Calculations on lithium indium oxide (P-6m2, #187) with GGA-PBE (remark: without LO-TO splitting) yield an ω_max(Γ) of 602 1/cm.
With MACE-MPA-0 (machine-learned potential), we obtain for lithium thioindate (P3m1, #156) a VRH shear modulus G of 14.98 GPa, an isotropic Young's modulus in the Voigt–Reuss–Hill (VRH) scheme of 39.23 GPa, an elastic stiffness constant C11 of 63.14 GPa, an elastic stiffness constant C12 of 33.84 GPa, an elastic stiffness constant C13 of 16.00 GPa and an elastic stiffness constant C33 of 55.17 GPa.
Calculations on GaAlAsSb (P3m1) (on the lattice of GaAlPSb) with GW (G0W0@PBE) yield a calculated bandgap energy of 1.01 eV.
With GGA-PBEsol, we obtain for Bi₂ScFeO₆ (R3, #146) ((11-20) in-plane biaxial strain of +1%) a V/N of 13.1 A^3/atom.
Calculations on SiGe₂Sb₄ (P2₁/m, #11) with r²SCAN yield a V/N of 33.2 A^3/atom.
With GW (G0W0@LDA), we obtain for GeZrO₄ (Cmmm, #65) (uniaxially strained by +2% along [010], zero transverse strain) a calculated bandgap energy of 3.09 eV.
With revPBE, we obtain for ScSnSe₂I (I-4m2, #119) an average electron effective mass of 0.24 m_0.
Calculations on Hf2GeSiO8 (I-4) with GGA-PBE yield an average electron effective mass of 1.23 m_0.